Calculated properties

Formula & Symmetry & Case & Theory & Remark & Result \\
\hline
interstitial H in amorphous In-Sn oxide (In:Sn = 5:1) & - & 155-atom sample no. 2, Fermi level at the conduction band minimum, against ½H2 & DD-PBE0 & a learned potential made the glass; not checked against measurements; includes a lasting rearrangement of the glass & formation energy at the most stable site (charge -1, as a hydroxyl beside two trapped electrons) -0.03 eV \\
bare (111)-oriented Ir & - & band of the skeletal bend at CH bonded to two C and Ir (mixed with the Ir-C stretch of CH bonded to two C and Ir; the 2nd highest in wavenumber of 4 such; one mode per cell) at the reacting site after the step RuCp2 → Ru(C5H5)* + C5H5*, cell area 1.0 nm² & rev-vdW-DF2 & such values missed their lab check in r2SCAN+rVV10; the product may have lower forms & harmonic wavenumber 628 cm-1 \\
amorphous GaZnO_x (Ga/Zn = 1/1) & - & Ga atom (bonded to 4 O; 1.97 Å from the defect) at an O vacancy (charge +2; the missing O was bonded to 2 Ga and 1 Zn; nearest metals Ga at 2.0 Å, Ga at 2.1 Å, Zn at 2.5 Å, Ga at 3.3 Å and Ga at 3.4 Å) & HSE06 on r²SCAN geometries & such values missed their lab check; a learned potential made the glass & quadrupole coupling C_Q of ⁷¹Ga 39.7 MHz \\
α-cristobalite SiO2(101) with 4.9 single silanols per nm² & - & B atom (in BCl; bonded to Cl, and to 2 O of the surface) of the adsorbed product of the step O-H* + O-BCl2* → (O)2BCl* + HCl (earlier: BCl3 binds at O-H and loses Cl as HCl), coverage 0.61 per nm² & PBEsol ΔSCF on r²SCAN+rVV10 geometries & its lab check passed, but had no case like this; the product may have lower forms & core-level B 1s binding energy (from the vacuum level of the adsorbate-free surface, calibrated to one measured line) 199.30 eV \\
molybdenum phosphide & No. 187 & unsupported (11$\bar{2}$0) film with a thickness of 1.13 nm, made, 7 atomic planes, ordered array of 5.6 Cl adatoms per nm² on the upper surface & RPBE on rescaled r²SCAN geometries & functionals differ widely on its moments & largest atomic magnetic moment 0.30 μB; lowest atomic magnetic moment (negative if opposed to the largest) 0.00 μB; net sum of the atomic magnetic moments (per 15-atom cell) 0.50 μB \\
O$_{2}$ adsorbed on the Ru(10$\bar{1}$5) surface with 1.8 preadsorbed acetylacetonate ligands per nm² & - & 1.69 nm² cell, acac: acetylacetonate & r²SCAN+rVV10//rev-vdW-DF2 & the same calculation in rev-vdW-DF2 missed its lab check on clean surfaces; an adsorbed state may be short-lived; only a state on top of the layer, and a chemisorbed one may have been missed; it may split as it lands & adsorption energy (negative if bound) -0.15 eV \\
reaction Al(CH3CH(CH2)CH3)2(acac)* → Al(CH3CH(CH2)CH3)2* + acac* on Al/Cu-terminated θ-CuAl2(101) & - & acac: acetylacetonate & r²SCAN+rVV10//rev-vdW-DF2 & the same calculation in rev-vdW-DF2 missed its lab check & activation barrier from the adsorbed reactant 0.08 eV; energy of the transition state relative to the gas-phase reactant -1.24 eV \\
step in which adsorbed Rh(CH$_{2}$CHCH$_{2}$)$_{3}$ and adsorbed O react to give adsorbed Rh(CH$_{2}$CHCH$_{2}$)$_{2}$ and adsorbed CH$_{2}$CH(CH$_{2}$)O on Rh(100) & - & - & harmonic transition-state theory on r²SCAN+rVV10//rev-vdW-DF2 & the same calculation in rev-vdW-DF2 missed its lab check on barriers; the barrier may be far too high, as the path may not begin at the reactant's lowest pose; the path may not begin at the reactant's pose; DFT didn't follow the whole path & log10 of the backward rate constant in s⁻¹ (300 °C, per site at unit coverages) 2.3 \\